{"compound": "Pb2SnS2Te", "space_group": "P-3m1", "system": "-1.2% uniaxial strain along [0001]", "method": "PET-OMAD-S (machine-learned potential)", "strain energy per atom [meV per atom]": 0.487, "applied uniaxial stress (σ > 0 for tension) [GPa]": -0.444}
{"compound": "Ba4PoTe3", "space_group": "#221", "system": "under biaxial strain of +1.6% in the (001) plane", "method": "PET-MAD-S 1.6 (machine-learned potential)", "strain energy per atom [meV per atom]": 5.208, "half-trace of the in-plane stress tensor (compression negative) [GPa]": 1.132}
{"compound": "orthorhombic AgCNS", "system": "under biaxial strain of -3% in the (001) plane", "method": "TM", "remark": "doubtful: it relaxed to a cell whose proportions differ from the given one's by over 8%", "strain energy per atom [meV per atom]": 4.636, "half-trace of the in-plane stress tensor (compression negative) [GPa]": -1.118}
{"compound": "InGaAl2P4", "space_group": "#38", "system": "under biaxial strain of -0.5% in the (001) plane", "method": "r2SCAN meta-GGA", "strain energy per atom [meV per atom]": 0.466, "half-trace of the in-plane stress tensor (compression negative) [GPa]": -0.657}
{"compound": "Ca4Po3Te", "space_group": "#221", "system": "under biaxial strain of +1.2% in the (001) plane", "method": "DFT (PBEsol)", "strain energy per atom [meV per atom]": 2.669, "half-trace of the in-plane stress tensor (compression negative) [GPa]": 1.047}
{"compound": "HfZrMn4", "space_group": "F-43m", "system": "+1% uniaxial strain along [110]", "method": "HSE06 hybrid DFT", "remark": "doubtful", "strain energy per atom [meV per atom]": 0.985, "applied uniaxial stress (σ > 0 for tension) [GPa]": 1.684}
{"compound": "Cs3TaS2Se2", "space_group": "Fmm2", "system": "+2% biaxial strain in the (001) plane", "method": "MACE-MPA-0 (machine-learned potential)", "strain energy per atom [meV per atom]": 3.045, "half-trace of the in-plane stress tensor (compression negative) [GPa]": 0.582}
{"compound": "NbW2Mo9", "space_group": "Immm", "system": "-0.75% biaxial strain in the (010) plane", "method": "PET-OMat-S (machine-learned potential)", "strain energy per atom [meV per atom]": 2.361, "half-trace of the in-plane stress tensor (compression negative) [GPa]": -3.186}
{"compound": "Cs2Na2Mg4SbAs3", "space_group": "I4mm", "system": "-1.2% biaxial strain in the (001) plane", "method": "PET-OMAD-S (machine-learned potential)", "strain energy per atom [meV per atom]": 1.482, "half-trace of the in-plane stress tensor (compression negative) [GPa]": -0.684}
{"compound": "strontium metavanadate (SrV2O6)", "space_group": "#12", "system": "under biaxial strain of +0.8% in the (010) plane", "method": "r2SCAN+D3(BJ)", "strain energy per atom [meV per atom]": 0.643, "half-trace of the in-plane stress tensor (compression negative) [GPa]": 0.957}
{"compound": "B4PAsSb2", "space_group": "#160", "system": "-0.5% uniaxial strain parallel to [11-20]", "method": "PET-OMAD-S+D3(BJ) (machine-learned potential)", "strain energy per atom [meV per atom]": 0.233, "applied uniaxial stress (σ > 0 for tension) [GPa]": -1.060}
{"compound": "NH4At", "space_group": "Imm2", "system": "+1% biaxial strain in the (001) plane", "method": "N12", "strain energy per atom [meV per atom]": 0.037, "half-trace of the in-plane stress tensor (compression negative) [GPa]": 0.177}
{"compound": "CdI2-type silicon disulfide", "space_group": "#164", "system": "under biaxial strain of +3% in the (0001) plane", "method": "rVV10", "strain energy per atom [meV per atom]": 21.67, "half-trace of the in-plane stress tensor (compression negative) [GPa]": 5.868}
{"compound": "HfPt3S8", "space_group": "#164", "system": "under biaxial strain of -1.5% in the (0001) plane", "method": "rVV10", "strain energy per atom [meV per atom]": 5.476, "half-trace of the in-plane stress tensor (compression negative) [GPa]": -2.925}
{"compound": "10H-zinc sulfide", "space_group": "#186", "system": "under biaxial strain of +1.5% in the (11-20) plane, other dimensions fixed", "method": "r2SCAN meta-GGA", "strain energy per atom [meV per atom]": 4.887, "half-trace of the in-plane stress tensor (compression negative) [GPa]": 2.591}
{"compound": "MoS3", "space_group": "Imma", "system": "-2% biaxial strain in the (001) plane", "method": "CHGNet 0.3.0 (machine-learned potential)", "strain energy per atom [meV per atom]": 5.121, "half-trace of the in-plane stress tensor (compression negative) [GPa]": -1.865}
{"compound": "GeSi3", "space_group": "#115", "system": "under biaxial strain of -0.75% in the (001) plane", "method": "PET-OMAD-S (machine-learned potential)", "strain energy per atom [meV per atom]": 0.977, "half-trace of the in-plane stress tensor (compression negative) [GPa]": -1.024}
{"compound": "Mo2GaC MAX phase", "space_group": "P63/mmc", "system": "+1% uniaxial strain along [1-100]", "method": "PET-OMat-S (machine-learned potential)", "strain energy per atom [meV per atom]": 0.761, "applied uniaxial stress (σ > 0 for tension) [GPa]": 1.876}
{"compound": "Mg2Hg4Se5S", "space_group": "#8", "system": "under biaxial strain of +0.75% in the (100) plane", "method": "r2SCAN+D4", "strain energy per atom [meV per atom]": 0.664, "half-trace of the in-plane stress tensor (compression negative) [GPa]": 0.514}
{"compound": "Al5C3N", "space_group": "#186", "system": "under biaxial strain of -1% in the (0001) plane", "method": "PET-MAD-S 1.6+D3(BJ) (machine-learned potential)", "strain energy per atom [meV per atom]": 3.047, "half-trace of the in-plane stress tensor (compression negative) [GPa]": -4.399}
{"compound": "fcc erbium dihydride", "system": "under biaxial strain of +1% in the (110) plane", "method": "SevenNet-0 (machine-learned potential)", "strain energy per atom [meV per atom]": 0.876, "half-trace of the in-plane stress tensor (compression negative) [GPa]": 1.246}
{"compound": "zircon-type LuVO4", "space_group": "I41/amd", "system": "+2.4% uniaxial strain along [001], other dimensions held", "method": "r2SCAN meta-GGA", "strain energy per atom [meV per atom]": 6.977, "applied uniaxial stress (σ > 0 for tension) [GPa]": 7.053}
{"compound": "BaGa", "space_group": "#166", "system": "+3% uniaxial strain parallel to [11-20]", "method": "DFT-LDA", "strain energy per atom [meV per atom]": 4.245, "applied uniaxial stress (σ > 0 for tension) [GPa]": 1.457}
{"compound": "InCl", "space_group": "Cmcm", "system": "-0.75% biaxial strain in the (001) plane", "method": "r2SCAN meta-GGA", "strain energy per atom [meV per atom]": 0.175, "half-trace of the in-plane stress tensor (compression negative) [GPa]": -0.129}